First-principles data

hexagonal La2O3, Y-Ge pair (Y_La–Ge_La), charge +1, atom: O with 1 Ge at 1.81 Å, 1 Y at 2.28 Å and 2 La at 2.48 to 2.49 Å, 1.8 Å from the defect
functional: r2SCAN ΔSCF
remark: such values missed their lab check
O 1s BE shift referenced to the same crystallographic site in the pristine host: 1.34 eV
ΔEB(O 1s) relative to the perfect-crystal O site average: 1.48 eV
O 1s BE shift due to initial-state effects, relative to the same lattice site in the pristine bulk: 0.92 eV
ΔEB(O 1s) due to final-state effects (vs. the same site in the pristine host): 0.42 eV

amorphous In-Ga-Zn oxide (In:Ga:Zn = 1:2:1), O atom (neighbours Ga at 1.85 Å (which has 4 O), Ga at 1.95 Å (4 O), Ga at 1.97 Å (4 O); 2.09 Å from the defect) at an O vacancy (charge +2; the missing O was bonded to 2 Ga and 1 Zn; nearest metals Ga at 1.9 Å, Zn at 2.3 Å, Ga at 2.6 Å, Zn at 3.2 Å and Zn at 3.2 Å)
functional: r2SCAN ΔSCF
remark: not checked against measurements; a learned potential made the glass; without the cell's charged background, about 0.2 eV higher per unit of positive charge
O 1s core-level binding energy shift relative to the O average in the defect-free film: 1.01 eV

bare, unpassivated (-111) surface of the monoclinic polymorph of HfO2, O atom (bonded to C, and to Hf of the surface) of intact adsorbed CF3COOH, adsorbed at a surface density of 0.76 × 10¹⁴ per cm²
functional: HSE06 ΔSCF on r2SCAN+rVV10 geometries
remark: not checked against measurements; at best metastable, as a reacted form is lower; a bond of the surface opens
O 1s core-electron binding energy shift (ΔCEBE) relative to O bound to C in an isolated CF3COOH molecule: -2.81 eV

bare θ-TaN(0001), ending in Ta, O atom (in CH3O; bonded to C, and to 3 Ta of the surface) of reacted MeOH (split into CH3O (on Ta) and H (on Ta)), adsorbed at a surface density of 1.12 × 10¹⁴ per cm²
functional: r2SCAN ΔSCF on r2SCAN+rVV10 geometries
remark: not checked against measurements; the surface is metastable, as it has a lower form; other products may be lower
core-level O 1s binding-energy shift (relative to O bonded to H and C in gaseous MeOH, after adding the adsorbate-free surface's work function): -1.33 eV
initial-state part of the O 1s shift (relative to O bonded to H and C in gaseous MeOH, after adding the adsorbate-free surface's work function): 3.01 eV
final-state (screening) part of the O 1s shift (relative to O bonded to H and C in gaseous MeOH, after adding the adsorbate-free surface's work function): -4.34 eV

Ga2O3 in the amorphous phase, O atom (neighbours Ga at 1.85 Å (which has 4 O), Ga at 1.89 Å (4 O), Ga at 2.07 Å (5 O); 2.68 Å from the defect) at interstitial H (charge -1; as H on metal; nearest metals Ga at 1.6 Å, Ga at 2.3 Å, Ga at 3.0 Å, Ga at 3.1 Å and Ga at 3.2 Å)
functional: HSE06 ΔSCF on r2SCAN geometries
remark: not checked against measurements; a learned potential made the glass; usually not the lowest form at this charge; without the cell's charged background, about 0.2 eV higher per unit of positive charge
O 1s core-level binding energy shift relative to the O average in the defect-free film: -0.30 eV

HfSiO4 (I41/amd), H-La pair (H_i–La_Hf), charge 0, atom: O with 1 H at 1.00 Å, 1 Si at 1.70 Å, 1 Hf at 2.35 Å and 1 La at 2.58 Å, 1.0 Å from the defect
functional: HSE06 ΔSCF on r2SCAN geometries
remark: such values missed their lab check
O 1s XPS chemical shift relative to the defect-free host: 2.35 eV

α-cristobalite SiO2(101) with 4.9 OCH3 per nm², O atom (in HO2; bonded to O, and to C of the surface) of reacted O2 (turned into HO2 (with H from the slab, on C)), coverage 0.61 per nm²
functional: r2SCAN ΔSCF on r2SCAN+rVV10 geometries
remark: not checked against measurements; other products may be lower; less sure, as electrons probably drifted into a level that the hole pulls down
O 1s binding energy shift relative to O bonded to 2 H in gas-phase H2O: -1.14 eV
electronic relaxation part of the oxygen 1s XPS shift, referenced to O attached to 2 H in H2O vapour: -2.51 eV

fluorinated hexagonal (wurtzite) ZnO(10-10) with a surface F density of 11.9 nm⁻², O atom (bonded to Mo, and to Zn of the surface; one of 2 alike) of intact adsorbed MoO2Cl2, adsorbed at a surface density of 0.75 × 10¹⁴ per cm²
functional: HSE06 ΔSCF on r2SCAN+rVV10 geometries
remark: not checked against measurements; the surface is metastable, as it has a lower form; partly dissociated, with a bond stretched by over 18%; at best metastable, as a reacted form is lower; a bond of the surface opens
O 1s core-electron binding energy shift (ΔCEBE) relative to O bound to Mo in an isolated MoO2Cl2 molecule: -0.68 eV